Within r2SCAN+U, MnPtTeO6 in P-31c is found to have a rms displacement along one axis at 298 K (Mn) of 0.079 Å, a rms displacement along one axis at 298 K (Pt) of 0.055 Å, a rms displacement along one axis at 298 K (Te) of 0.057 Å and a rms displacement along one axis at 298 K (O) of 0.076 Å. FeScIrO6 in P-31c was studied in r2SCAN+U, where its rms displacement along one axis at 298 K (Fe) equals 0.071 Å, its rms displacement along one axis at 298 K (Sc) equals 0.072 Å, its rms displacement along one axis at 298 K (Ir) equals 0.051 Å and its rms displacement along one axis at 298 K (O) equals 0.072 Å. Within DFT (r2SCAN), alpha-AgCuPO4 is found to have a rms displacement along one axis at 298 K (Ag) of 0.125 Å, a rms displacement along one axis at 298 K (Cu) of 0.104 Å, a rms displacement along one axis at 298 K (P) of 0.079 Å and a rms displacement along one axis at 298 K (O) of 0.107 Å. Within DFT (r2SCAN), SNGS in P321 is found to have a rms displacement along one axis at 298 K (Sr) of 0.087 Å, a rms displacement along one axis at 298 K (Ga) of 0.074 Å, a rms displacement along one axis at 298 K (Nb) of 0.071 Å, a rms displacement along one axis at 298 K (Si) of 0.072 Å and a rms displacement along one axis at 298 K (O) of 0.097 Å. Within r2SCAN+rVV10, RbBiTe2 in R-3m is found to have a rms displacement along one axis at 298 K (Rb) of 0.150 Å, a rms displacement along one axis at 298 K (Bi) of 0.126 Å and a rms displacement along one axis at 298 K (Te) of 0.120 Å. Within DFT (r2SCAN), Ti5CN4 in R-3m is found to have a rms displacement along one axis at 298 K (Ti) of 0.056 Å, a rms displacement along one axis at 298 K (C) of 0.055 Å and a rms displacement along one axis at 298 K (N) of 0.057 Å. chalcopyrite copper gallium selenide in I-42d was studied in DFT (r2SCAN), where its rms displacement along one axis at 298 K (Cu) equals 0.125 Å, its rms displacement along one axis at 298 K (Ga) equals 0.098 Å and its rms displacement along one axis at 298 K (Se) equals 0.094 Å. Within DFT (r2SCAN), Sr3Al3Ge2SbO14 in P321 is found to have a rms displacement along one axis at 298 K (Sr) of 0.084 Å, a rms displacement along one axis at 298 K (Al) of 0.072 Å, a rms displacement along one axis at 298 K (Ge) of 0.071 Å, a rms displacement along one axis at 298 K (Sb) of 0.063 Å and a rms displacement along one axis at 298 K (O) of 0.093 Å. Within DFT (r2SCAN), RbGdO2 in R-3m is found to have a rms displacement along one axis at 298 K (Rb) of 0.110 Å, a rms displacement along one axis at 298 K (Gd) of 0.070 Å and a rms displacement along one axis at 298 K (O) of 0.085 Å. SrCa3IrO6 in C2 was studied in DFT (r2SCAN), where its rms displacement along one axis at 298 K (Sr) equals 0.075 Å, its rms displacement along one axis at 298 K (Ca) equals 0.084 Å, its rms displacement along one axis at 298 K (Ir) equals 0.058 Å and its rms displacement along one axis at 298 K (O) equals 0.088 Å. Ag3Mg2SbO6 in P3112 was studied in DFT (r2SCAN), where its rms displacement along one axis at 298 K (Ag) equals 0.099 Å, its rms displacement along one axis at 298 K (Mg) equals 0.077 Å, its rms displacement along one axis at 298 K (Sb) equals 0.061 Å and its rms displacement along one axis at 298 K (O) equals 0.077 Å. Within DFT (r2SCAN), CuRhAsO6 in P-31c is found to have a rms displacement along one axis at 298 K (Cu) of 0.073 Å, a rms displacement along one axis at 298 K (Rh) of 0.060 Å, a rms displacement along one axis at 298 K (As) of 0.065 Å and a rms displacement along one axis at 298 K (O) of 0.076 Å. Within DFT (r2SCAN), MnV2Se4 in C2/m is found to have a rms displacement along one axis at 298 K (Mn) of 0.101 Å, a rms displacement along one axis at 298 K (V) of 0.080 Å and a rms displacement along one axis at 298 K (Se) of 0.082 Å. Sc5Ge3 in P63/mcm was studied in DFT (r2SCAN), where its rms displacement along one axis at 298 K (Sc) equals 0.080 Å and its rms displacement along one axis at 298 K (Ge) equals 0.078 Å. Within DFT (r2SCAN), Mg3Ti2Al18 in Fd-3m is found to have a rms displacement along one axis at 298 K (Mg) of 0.121 Å, a rms displacement along one axis at 298 K (Ti) of 0.059 Å and a rms displacement along one axis at 298 K (Al) of 0.090 Å. LaBS3 in P21/m was studied in DFT (r2SCAN), where its rms displacement along one axis at 298 K (La) equals 0.115 Å, its rms displacement along one axis at 298 K (B) equals 0.107 Å and its rms displacement along one axis at 298 K (S) equals 0.127 Å.